monoclinic Pd8Cu2Te [C2/m, no. 12] by DFT-r2SCAN => ⟨q_Bader⟩(Pd) -0.12 e, ⟨q_Bader⟩(Cu) 0.27 e, ⟨q_Bader⟩(Te) 0.44 e
orthorhombic BaVO3 [C222_1, no. 20] by r²SCAN+U => ⟨q_Bader⟩(Ba) 1.60 e, ⟨q_Bader⟩(V) 2.16 e, ⟨q_Bader⟩(O) -1.25 e
AgBi [P63/mmc] by r²SCAN+rVV10 => ⟨q_Bader⟩(Ag) -0.17 e, ⟨q_Bader⟩(Bi) 0.17 e
Mn12P5 [I4/m] by DFT-r2SCAN => ⟨q_Bader⟩(Mn) 0.51 e, ⟨q_Bader⟩(P) -1.23 e
Ba3As4O [P21/c] by r²SCAN+rVV10 => ⟨q_Bader⟩(Ba) 1.38 e, ⟨q_Bader⟩(As) -0.68 e, ⟨q_Bader⟩(O) -1.42 e
tetragonal SrZn4Si3 [P4/mmm, no. 123] by DFT-r2SCAN => ⟨q_Bader⟩(Sr) 1.37 e, ⟨q_Bader⟩(Zn) 0.16 e, ⟨q_Bader⟩(Si) -0.67 e
cubic Pd6Zn2B [Fm-3m, no. 225] by DFT-r2SCAN => ⟨q_Bader⟩(Pd) -0.26 e, ⟨q_Bader⟩(Zn) 0.58 e, ⟨q_Bader⟩(B) 0.41 e
tetragonal K2NiBr2Cl4 [I4/mmm, no. 139] by r²SCAN+U+rVV10 => ⟨q_Bader⟩(K) 0.87 e, ⟨q_Bader⟩(Ni) 1.04 e, ⟨q_Bader⟩(Br) -0.38 e, ⟨q_Bader⟩(Cl) -0.51 e